* BiGaO2S (P4mm, no. 99): LDA θD from elastic constants 337.3 K
* K2CaSnGeS4 (Cm): r2SCAN θD from elastic constants 223.8 K
* SrCaAlTaO6 (F-43m): PBEsol θD from elastic constants 616.9 K
* InLaTe2 (R3m, no. 160): PBEsol θD from elastic constants 149.8 K
* GeHg3O4 (P1, no. 1): HSE06+D3(BJ) θD from elastic constants 177.5 K
* GaInLa2 (P4/mmm, no. 123): PBEsol θD from elastic constants 207.4 K
* AsHKNa (P3m1, no. 156): vdW-DF2 θD from elastic constants 201.5 K
* Ba2Ag2Al (Immm): HSE06 θD from elastic constants 158.2 K
* CaO6SeSn (P312, no. 149): PBEsol θD from elastic constants 471.7 K
* Ag2CdSe3SiTe (Cm, no. 8): SOGGA θD from elastic constants 179.1 K
* GaI4Li3 (I4/mmm, no. 139): PBEsol θD from elastic constants 185.7 K
* I6InK2Tl (R3, no. 146): PBEsol θD from elastic constants 90.70 K
* barium stannate (BaSnO3) (Cmcm, no. 63): r2SCAN θD from elastic constants 431.6 K [measured: BaSnO3 (Pm-3m): Debye temperature 497 K (single crystal, calorimetric, flux-grown, undoped)]
* AlCd2LiSe4 (I-42m, no. 121): PBEsol θD from elastic constants 210.7 K
* Au8TaW (Cmmm, no. 65): PBEsol θD from elastic constants 210.1 K
* AuBiRb2 (Cmcm, no. 63): PBEsol θD from elastic constants 95.16 K
* NbPt (P4/nmm, no. 129): HSE06 θD from elastic constants 261.9 K
* NiRh4 (Immm, no. 71): PBEsol θD from elastic constants 495.8 K
* InScO2 (R-3m): LDA θD from elastic constants 399.7 K
* Bi6Cd4O13 (Amm2, no. 38): PBEsol θD from elastic constants 207.2 K
* AlCrMn (I4mm, no. 107): HISS θD from elastic constants 710.7 K
* BiCa2IO6 (R3, no. 146): PBEsol θD from elastic constants 317.6 K
* CsLiSe2Zn (I-4m2, no. 119): PBEsol θD from elastic constants 226.9 K
* GeIrMgRu (F-43m, no. 216): PBEsol θD from elastic constants 396.8 K